First-principles data

| formula | space group | method | remark | ΔHf [eV per atom] |
|---|---|---|---|---|
| Nb3Ru | Cmcm | optB88-vdW | doubtful: it includes the strain energy of another functional's geometry | -0.21 |
| TaNb | R-3m | SevenNet-l3i5 (machine-learned potential) | - | 0.16 |
| CaHgGe | P63/mmc, no. 194 | r²SCAN-L | doubtful: it includes the strain energy of another functional's geometry | -0.41 |
| La4GePTe2 | Cmmm, no. 65 | PET-MAD-S 1.6 (machine-learned potential) | - | -1.61 |